Calculated properties

Within SOGGA, a neutral Te vacancy in Ag3GaTe4 (space group I-42m) (32-atom cell) is found to have an electronic density of states near the Fermi level (within about 0.4 eV) of 0.535 states/eV per atom.
Within DFT-r2SCAN, a (010)-oriented surface of Te (tellurium) (space group P212121) (film 8.5 angstroms in thickness) is found to have an ionization potential (IP) of 4.86 eV. In the lab, Te (P3121) shows an ionisation energy of 4.9 eV (photoemission threshold).
Within HSEsol, the point defect Au_Pt (site 1 of 3) in Al3 La2 Pt4 Si1 (space group P-4m2) (1 of 16 replaced) is found to have an electronic density of states near the Fermi level (within about 0.4 eV) of 0.472 states/eV per atom.
Within DFT-HSE06, Ga1 Sb1 Sn2 (space group I-42d) is found to have an electronic density of states near the Fermi level (within about 0.2 eV) of 0.007 states/eV per atom.
A (010)-oriented surface of Ge1 Si3 V1 W1 (space group Amm2) (film 9.0 angstroms in thickness) was studied in DFT-PBEsol, where its surface energy equals 2.26 J m⁻².
Within DFT-r2SCAN, the point defect Al_B in B1 La1 S3 (space group C2/m) (1 of 8 replaced) is found to have a lattice parameter a of 10.64 Å, a lattice parameter b of 8.369 Å, a c lattice constant of 4.537 Å, an average nearest-neighbor distance at the 4-coordinate dopant site of 2.195 Å and a per-atom volume change ΔV/V0 of 2.666 %.
Within DFT-r2SCAN, the point defect Na_Zn in B1 zinc oxide (1 of 27 replaced) is found to have a highest spin magnetic moment among all atomic sites of 0.042 Bohr magnetons.
The point defect Zr_W (q = 0) (site 2 of 2) in N4 W3 Zr3 (space group C2) (30-atom supercell) was studied in DFT-PBEsol, where its electronic density of states near the Fermi level (within about 0.4 eV) equals 0.396 states/eV per atom.
Within DFT-HSE06, KRbReBr6 (space group F-43m) (remark: not the ground state) is found to have a highest spin magnetic moment among all atomic sites of 2.003 Bohr magnetons.
Within DFT-HSE06, a (11-20)-oriented surface of Ba1 Cu2 Se2 (space group P-3m1) (film 4.2 angstroms in thickness) is found to have an electron affinity χ of 1.89 eV.
A (11-20)-oriented surface of Al6 Ni3 Pt1 (space group P3m1) (film 4.1 angstroms in thickness) was studied in DFT-PBEsol, where its WF equals 4.69 eV.
A (001)-oriented surface of Sc1 Sn1 Te1 (space group P4/nmm) (film 8.8 angstroms in thickness) was studied in DFT (LDA), where its surface energy equals 0.60 J m⁻².
Within PET-OMAD-S (machine-learned potential), a vanadium dopant on a Nb site in Mo5 Nb4 (space group I4/mmm) (1 of 12 replaced) is found to have a substitution energy E_sub of 0.07 eV.
The point defect As_Ta in ferroelectric lithium tantalate (1 of 8 replaced) was studied in DFT-r2SCAN, where its lattice parameter a equals 5.103 Å, its c lattice constant equals 13.66 Å, its average nearest-neighbor distance at the 6-coordinate dopant site equals 1.874 Å and its per-atom volume change ΔV/V0 equals -2.461 %.
Within MACE-MPA-0 (machine-learned potential), Hf2 Ru1 Si2 (space group P4/mbm) is found to have an elastic modulus C44 of 120.5 GPa, a Poisson's ratio (Hill) of 0.306, a polycrystalline P-wave velocity of 5.109 km s⁻¹, a polycrystalline shear wave velocity of 2.699 km s⁻¹ and a Debye temperature from elastic constants of 354.7 K.
Within OFR2, the point defect V_Al (q = 0) (site 2 of 2) in Al3 B2 In3 N8 (space group Cmm2) (32-atom supercell, referenced to the pure elements) (remark: doubtful: it includes the strain energy of another functional's geometry) is found to have a ΔEf of 7.27 eV.
The (110) surface of Ba4Mg3Ag (space group P4/mmm) (11.9 Å film) was studied in DFT-r2SCAN, where its electronic density of states near the Fermi level (within about 0.2 eV) equals 0.983 states/eV per atom.
K2SrBe2F8 (space group R-3m) was studied in DFT-HSE06, where its lattice parameter a equals 5.437 Å and its c lattice constant equals 20.57 Å.
Within DFT-HSE06, the point defect S_Mo (q = 0) (site 3 of 3) in a sheet of Mo3 S10 Ta2 (30-atom supercell, referenced to the pure elements) (remark: doubtful: it includes the strain energy of another functional's geometry) is found to have a ΔEf of 5.65 eV.
Fe1 I1 O6 Sr1 (space group P312) was studied in PET-OMat-S (machine-learned potential) (remark: not the ground state; without LO-TO splitting), where its highest Γ-point phonon frequency equals 663 cm^-1.
As3 Bi1 Na4 Rb8 (space group Imm2) was studied in MACE-MPA-0 (machine-learned potential), where its volume per atom equals 39.8 Å³ per atom.
In1 Sc1 Y1 Zn1 (space group P42/mmc) was studied in r2SCAN+SOC, where its volume per atom equals 22.7 Å³ per atom.
The point defect V_Cl (q = 0) (site 2 of 2) in Ag1 Cl6 Na2 Pb1 (space group R3) (30-atom supercell, referenced to the pure elements) was studied in r2SCAN+rVV10, where its ΔEf equals 1.00 eV.
Within rMS-RPBEl, In substituting for Sn (next to 4 Au and 2 Sb) in AuSn3Sb2 (space group I4/mmm) (1 in 15) is found to have an electronic density of states near the Fermi level (within about 0.4 eV) of 0.469 states/eV per atom.